| crystal | symmetry | case | theory | remark | result |
|---|---|---|---|---|---|
| low-cristobalite SiO2(101) carrying 4.9 single (Q³) SiOH groups per 100 Å² | - | reaction O-H* + B(OiPr)3 → O-B(OiPr)2* + iPrOH (first ligand exchange), 1.63 nm² surface cell | HSE06-D3(BJ)//r²SCAN+rVV10 | not checked against measurements | E(pre-reaction complex) − E(surface) − E(gas-phase reactant) -1.03 eV; reaction energy from separated reactants to separated products -0.61 eV; energy of the adsorbed products relative to the separated reactants, prior to desorption -1.25 eV; desorption energy of the gaseous byproduct 0.64 eV |
| amorphous In-Ga-Zn oxide (In:Ga:Zn = 2:3:1) | - | Zn atom (bonded to 5 O; 2.76 Å from the defect) at an O vacancy holding two H (charge +2; as one H on metal and a hydroxyl; the missing O was bonded to 1 In and 2 Ga; nearest metals Ga at 1.9 Å, In at 2.1 Å, Ga at 2.5 Å, In at 3.1 Å and Ga at 3.5 Å) | HSE06 on r²SCAN geometries | such values missed their lab check; a learned potential made the glass; the sign means little, as η is near 1 | ⁶⁷Zn quadrupolar coupling constant C_Q 16.9 MHz |
| wurtzite AlN | P63mc | Ge on Al's site next to Ge on Al's site, charge +1, spin 1/2, about Cs symmetry, nucleus: Al with 4 N at 1.87 to 1.89 Å, 3.17 Å from the atom with the most spin, mean of 2 alike | HSE06 | this charge is never the stable one | quadrupole coupling constant CQ(²⁷Al) -2.54 MHz; EFG asymmetry parameter η 0.43; atomic spin population (Voronoi partitioning) 0.004 electrons; s-orbital spin population in the atom's PAW sphere -0.001 electrons; Np↑ − Np↓ in the atom's PAW sphere -0.001 electrons |
| hydroxylated monoclinic HfO2(001), with 7.6 bridging OH per nm² | - | recoil ejection of Hf from the surface, kick along the outward normal to the Hf atom, which has 6 Hf-O bonds to the surface and lies 1.70 Å below the highest atom, 1.06 nm² cell at 0 K | PBEsol on r²SCAN geometries | not checked against measurements | energy required to fully detach neutral Hf without re-optimisation of any atomic positions 24.63 eV |
| β-Si3N4 (0001) surface without adsorbates | - | C atom (bonded to 3 H and N; C-N 1.49 Å) of intact adsorbed Hf(NEtMe)4, adsorbed at a surface density of 0.67 × 10¹⁴ per cm² | HSE06 ΔSCF on r²SCAN+rVV10 geometries | its lab check passed, but had no case like this; the surface is metastable, as it has a lower form; partly dissociated, with a bond stretched by over 18% | C 1s BE (vs. E_vac of the adsorbate-free surface, one-point calibration to experiment) 290.43 eV |
| pristine C54 TiSi2(001) | - | surface Ti atom (bonded to 7 Si, and to 5 C of the adsorbate; 0.4 Å above the adsorbate-free surface's top heavy atom) beside reacted TiCp(NMe2)3 (split into C6H18N3Ti (on Si and Ti) and C5H5 (on Ti)), adsorbed at a surface density of 0.64 × 10¹⁴ per cm² | r²SCAN on r²SCAN+rVV10 geometries | the thin slab distorts; the surface is metastable, as it has a lower form; other products may be lower | Bader atomic charge q(Ti) in the electronic ground state 1.38 e; QTAIM charge of Ti in the presence of the core hole, including the hole's charge 0.98 e |
| product complex of the gas-phase protolysis InCp + PH3 → In(PH2) + CpH | - | spin multiplicity 1 | r²SCAN-D4//ωB97X-D3(BJ) | not checked against measurements | enthalpy change from the free reactants at 298 K 70.9 kJ/mol |
| otherwise H-passivated (110) surface of Ge | - | band of the bend of GeH bonded to three Ge (2 modes per cell) beside the reacting site before the step GeH4(g) → GeH3* + H* (at two bonded surface atoms (bare Ge and bare Ge)), 1.4 nm² supercell | PBEsol | - | intensity-weighted centroid of the harmonic frequencies 546 cm^-1 |
| gaseous Al(nBu)Cl2 | - | name: butyldichloroaluminium | G0W0@ωB97X-D3(BJ)//ωB97X-D3(BJ) | not checked against measurements | binding energy of occupied level 14, counted from the highest, with levels of like energy grouped 24.6 eV; binding energy of occupied level 15, counted from the highest, with levels of like energy grouped 25.0 eV; binding energy of occupied level 16, counted from the highest, with levels of like energy grouped 25.6 eV |
| amorphous In-Ga-Zn-O (In:Ga:Zn = 5:1:6) | - | Ga atom (bonded to 5 O; 3.69 Å from the defect) at an O vacancy (charge 0; the missing O was bonded to 2 In and 2 Zn; nearest metals In at 1.8 Å, In at 1.9 Å, Zn at 2.0 Å, Zn at 2.6 Å and Ga at 3.7 Å) | r2SCAN | such values missed their lab check; a learned potential made the glass | ⁷¹Ga C_Q -10.6 MHz; EFG asymmetry parameter η 0.52 |
| the gas-phase abstraction Co(acac)2 + NH2 → Co(CH3C(O)CHC(CH2)O)(acac) + NH3 | - | acac: acetylacetonate | ωB97X-D3(BJ) | - | partial atomic charge (Hirshfeld) on Co in product 1 0.42 e; new N–H bond length in the second product 1.01 Å; N–H Mayer bond order in the second product (new bond) 1.00; net charge on N in the second product from Hirshfeld population analysis -0.33 e |
| Ni2AuSn4 | R-3m | (11-20) top surface, current in that plane and perpendicular to [1-100], single crystal with fully diffuse surfaces | r²SCAN + a Boltzmann size-effect model | not checked against measurements; its bulk resistivity comes from a calculation that missed its lab check | resistivity of a 5 nm wide square wire at 295 K 95.3 micro-ohm cm; resistivity of a 10 nm wide square wire at 295 K 55.8 micro-ohm cm; resistivity of a 20 nm wide square wire at 295 K 36.2 micro-ohm cm |
| bare Ru(0001) surface | - | C atom (bonded to 2 H, O and C; one of 3 alike) of intact adsorbed (3-aminopropyl)triethoxysilane, adsorbed at a surface density of 0.63 × 10¹⁴ per cm² | RPBE ΔSCF on r²SCAN+rVV10 geometries | not checked against measurements | core-level C 1s binding-energy shift (relative to C bonded to 2 H, O and C in gaseous APTES, after adding the adsorbate-free surface's work function) -0.37 eV |
| interstitial Sn atom in organosilicate glass (SiCOH) with one methyl per three Si atoms | - | cell average, taking the minimum-energy configuration from each cell | DD-PBE0 on r²SCAN geometries | not checked against measurements; the glass is a bond-switching model | trap level Et − Ev (2+/1+) 4.38 eV; trap level Et − Ev (1+/0) 5.39 eV |
| InP | - | silicon–beryllium complex (SiIn–BeIn), charge 0, Cs symmetry, local vibrational mode: the 4th highest of 12 found about its light atoms, shared by the defect's Be and Si | r2SCAN | further local modes may be missing; the cell may be too small | fractional contribution to the mode kinetic energy from a P neighbour 2.31 Å away from the Be of the defect 0.03; displacement angle θ relative to ⟨111⟩ (defect Si) 2 ° |
| amorphous ternary oxide containing indium and zinc in a mole ratio of 1 to 3 | - | O atom (bonded to 4 Zn; 3.81 Å from the defect) at interstitial H (charge +1; as a hydroxyl; nearest metals Zn at 2.4 Å, Zn at 2.4 Å, Zn at 2.6 Å, Zn at 2.6 Å and In at 2.6 Å) | r2SCAN | such values missed their lab check; a learned potential made the glass | ¹⁷O NMR quadrupolar coupling parameter C_Q -2.08 MHz; EFG asymmetry parameter η 0.29 |
| reconstructed OH-terminated amorphous Al2O3 after addition of HF at 5.4 per nm² | - | recoil ejection of AlF2 from the surface, 10.2 eV kick of the AlF2 group as a whole away from the surface along its normal, attached through 2 Al-O and 1 Al-F bonds, Al 1.29 Å below the topmost atom, 1.11 nm² cell at 0 K, one trajectory, fragment = kicked atoms with any co-departing ligands, minus dropped ones | r²SCAN molecular dynamics | may be off, as the trajectory didn't conserve energy well; a learned potential made the glass | F_restore on the departing fragment, t = 135.04 fs -0.33 eV/Å; F_restore on the departing fragment, t = 165.04 fs -1.31 eV/Å; F_restore on the departing fragment, t = 189.19 fs 2.01 eV/Å; F_restore on the departing fragment, t = 221.09 fs 0.21 eV/Å; F_restore on the departing fragment, t = 269.17 fs -0.07 eV/Å |
| Hf-doped MgZnO2 (Pmc2₁), 12.5% Hf_Mg, 2.6×10²¹ cm⁻³ | - | ordered alloy, neutral dopant supercell, cell not relaxed after doping (undoped r2SCAN lattice), m site, no spin-orbit | TASK on r²SCAN geometries | not checked against measurements; the host is distorted throughout the cell | computed centroid of the lowest in-gap impurity band above the VBM 0.12 eV; computed lower band edge of the lowest impurity band inside the band gap above the valence-band top 0.05 eV; computed top of the lowest impurity-derived gap band above Ev 0.19 eV; occupation of the lowest impurity band in the band gap 100 %; share on Hf of the lowest impurity band in the gap 0.0 %; share of the lowest impurity band in the gap residing on Hf's neighboring atoms 3 % |
| H transfer to the surface, BH2OC(CF3)(CHC(CF3)(O))* → BHOC(CF3)(CHC(CF3)(O))* + H*, on Ir(111) | - | - | harmonic transition-state theory on RPBE//rev-vdW-DF2 | the path may not begin at the reactant's pose; no saddle was found on the path | log10 of the reverse rate constant in s⁻¹ at 300 °C, per site at unit coverages 10.3; log10 of the reactive sticking probability at 300 °C -5.8 |
| dimerized Si(100) (2×1) fully covered by NH2/H pairs, one per dimer, with the NH2 groups in line along one side of the row | - | surface Si atom (bonded to N and 2 Si, and to O of the adsorbate; 1.6 Å below the adsorbate-free surface's top heavy atom) beside reacted HCOOH (inserted into a surface Si-Si bond), adsorbed at a surface density of 0.85 × 10¹⁴ per cm² | r²SCAN ΔSCF on r²SCAN+rVV10 geometries | other products may be lower | Si 2p3/2 BE (vs. E_vac of the adsorbate-free surface, one-point calibration to experiment) 104.62 eV; Si 2p3/2 CLS relative to the substrate component 1.38 eV; Si 2p3/2 core-level shift excluding final-state screening, relative to the same line of the substrate 0.68 eV; final-state relaxation term in BE(Si 2p3/2) − BE(substrate Si 2p3/2) 0.70 eV |
| NH3-assisted Si(OH)3-NHSi(OH)3 + H2O reaction (aqueous Si–N cleavage, silicon nitride cluster model) | - | with 3 extra explicit water molecules and 1 M etchant, via an associative route other than the lowest route identified | LC-ωPBE-D3(BJ)/SMD//B3LYP-D4 | this method missed its lab check; ωB97M-V's Si-N barriers are far below those from measured etch rates | ΔG‡(25 °C, largest rise from reactants or any earlier minimum) 64.3 kJ/mol |
| the reaction AlH3(N(CH3)3)* → AlH3* + N(CH3)3* on Al/Co-terminated CoAl(110) precovered with 6.6 Cl per nm² | - | 0.91 nm² cell | rev-vdW-DF2 | this method missed its lab check on clean surfaces' barriers; the clean surface was searched harder than the layer; no saddle was found on the path | E_top − E_top(clean surface) for the proposed reaction path, both vs. gas phase 0.89 eV |
| low-density a-InGaZnO4 (ρ = 5.24 g/cm³) | - | O atom (neighbours Ga at 1.81 Å (which has 4 O), Zn at 1.93 Å (4 O), In at 2.04 Å (5 O)), melt-quench model no. 5, without defects, 1 eV smearing, energy calibration from the experimental ZnO peak position | r²SCAN with half a core hole | such values missed their lab check; a learned potential made the glass | onset energy of the oxygen K-edge NEXAFS spectrum at the 0.25 Mb level 532.38 eV; centroid energy of the O K-edge absorption spectrum between 528 and 548 eV 539.15 eV; location of the 1st of 3 maxima in the O K-edge absorption cross-section 534.3 eV; energy of the 2nd of 3 maxima in the oxygen K-edge X-ray absorption spectrum 537.3 eV; O K-edge XANES peak position (peak 3 of 3) 540.6 eV |
| supported Sn_3 cluster on bare GaAs(110) | - | non-reacted adsorption configuration | rev-vdW-DF2 | the same calculation in r2SCAN+rVV10 missed its lab check; the flat form isn't level | heaped or upright minus flat-lying energy difference 0.83 eV |